First-principles data

With r2SCAN+rVV10 with HSE06 band edges, we obtain for a cubic Pd (100)/trigonal La2O2S (01-11) stack (remark: this method failed a lab check: a barrier's change between two metals on one substrate) an n-type SBH of 1.64 eV and a p-type SBH of 2.45 eV. With r2SCAN+rVV10, we obtain for Fm-3m SrF2(111) on R-3m KDyS2(0001) a W_sep of 0.269 J m⁻², a shortest interfacial contact distance of 2.77 angstrom and an interfacial dipole energy of 0.705 eV. Calculations on a rhombohedral Y2C (0001)/rhombohedral MoS2 (0001) stack with r2SCAN+rVV10 with HSE06 band edges (remark: this method failed a lab check: a barrier's change between two metals on one substrate) yield an n-type SBH of 0.735 eV and a p-type SBH of 0.676 eV. Calculations on a hexagonal NbN (10-10)/cubic SrTiO3 (100) stack with r2SCAN+rVV10 with HSE06 band edges (remark: this method failed a lab check: a barrier's change between two metals on one substrate) yield an n-type SBH of 0.546 eV and a p-type SBH of 2.79 eV. With r2SCAN+rVV10, we obtain for a cubic NbIr3 (100)/cubic MgSe2 (100) stack a shortest interfacial contact distance of 2.48 angstrom and an interfacial dipole energy of -0.382 eV. Calculations on P4/nmm LiOH(001) on P4/nmm BiOBr(001) with r2SCAN+rVV10 with HSE06 band edges yield a valence band offset Ev(LiOH) − Ev(BiOBr) of 1.76 eV and a conduction band offset Ec(LiOH) − Ec(BiOBr) of 5.15 eV. Calculations on bilayer LaGeI with r2SCAN+rVV10 yield a work of separation W_sep of 0.219 J m⁻², a shear stiffness Ks of 9.22 GPa/nm and a van der Waals gap (nucleus to nucleus) of 3.37 angstrom. Calculations on a tetragonal RbAgO (100)/cubic GaAs (110) stack with r2SCAN+rVV10 yield a W_sep of 0.655 J m⁻², a shortest interfacial contact distance of 1.87 angstrom and an interfacial dipole energy of -2.65 eV. With r2SCAN+rVV10, we obtain for a TiSi2 (010) (Cmcm)/cubic MgAl2O4 (100) stack a shortest interfacial contact distance of 1.90 angstrom. With r2SCAN+rVV10 with HSE06 band edges, we obtain for a bilayer with ScOBr on top of PtO2 (remark: this method failed a lab check: barrier for holes) a valence band offset Ev(PtO2) − Ev(ScOBr) of -0.139 eV. With r2SCAN+rVV10, we obtain for an orthorhombic IrGe (001)/orthorhombic ZrO2 (100) stack a shortest interfacial contact distance of 1.88 angstrom and an interfacial dipole energy of 0.206 eV. Calculations on Fm-3m TiN(100) on P213 FeSi(110), fit 3 with r2SCAN+rVV10 yield a shortest interfacial contact distance of 1.84 angstrom and an interfacial dipole energy of -2.43 eV. With r2SCAN+rVV10, we obtain for an orthorhombic CuTe (001)/cubic GaSb (110) stack (remark: this method failed a lab check: work of separation) a W_sep of 0.205 J m⁻². With r2SCAN+rVV10 with HSE06 band edges, we obtain for a cubic Na (110)/monoclinic Nb2O5 (100) stack, fit 2 (remark: this method failed a lab check: a barrier's change between two metals on one substrate) an n-type SBH of 0.186 eV and a p-type SBH of 3.92 eV. Calculations on a cubic Co2FeGa (111)/trigonal BaMg2As2 (0001) stack with r2SCAN+rVV10 with HSE06 band edges (remark: this method failed a lab check: a barrier's change between two metals on one substrate) yield an n-type SBH of 0.251 eV and a p-type SBH of 1.32 eV. With r2SCAN+rVV10 with HSE06 band edges, we obtain for cubic ZrO2 (110) on an orthorhombic Zn2SnO4 (100) [spinel (110)] substrate, fit 2 a valence band offset Ev(ZrO2) − Ev(Zn2SnO4) of -1.02 eV and a conduction band offset Ec(ZrO2) − Ec(Zn2SnO4) of 1.16 eV. Calculations on a tetragonal PdHg (101)/HfO2 (010) (Pbca) stack with r2SCAN+rVV10 (remark: this method failed a lab check: work of separation) yield a W_sep of 0.871 J m⁻². With r2SCAN+rVV10 with HSE06 band edges, we obtain for a bilayer with YOBr on top of WTeS a conduction band offset Ec(YOBr) − Ec(WTeS) of 2.25 eV. Calculations on the Hf-terminated SrHfO3 (101)–Pt (111) interface with r2SCAN+rVV10 with HSE06 band edges yield an n-type SBH of 3.47 eV. With r2SCAN+rVV10, we obtain for a tetragonal Ni3P (100)/tetragonal BiOCl (001) stack a shortest interfacial contact distance of 2.19 angstrom and an interfacial dipole energy of 0.186 eV. With r2SCAN+rVV10 with HSE06 band edges, we obtain for a cubic Co2MnGe (111)/trigonal BaMg2As2 (0001) stack (remark: this method failed a lab check: a barrier's change between two metals on one substrate) an n-type SBH of 0.128 eV and a p-type SBH of 1.45 eV. With r2SCAN+rVV10 with HSE06 band edges, we obtain for I4/mmm Cs2HgO2(001) on Fm-3m MgO(100) a valence band offset Ev(Cs2HgO2) − Ev(MgO) of 1.90 eV and a conduction band offset Ec(Cs2HgO2) − Ec(MgO) of -1.38 eV. Calculations on Fm-3m BaTe(100) on P4/nmm BaHCl(001) with r2SCAN+rVV10 with HSE06 band edges yield a valence band offset Ev(BaTe) − Ev(BaHCl) of 1.89 eV and a conduction band offset Ec(BaTe) − Ec(BaHCl) of -0.501 eV. With r2SCAN+rVV10, we obtain for a tetragonal CuInS2 (110)/tetragonal Si3Ge (112) [diamond structure (110)] stack a W_sep of 2.07 J m⁻², a shortest interfacial contact distance of 2.23 angstrom and an interfacial dipole energy of -0.180 eV.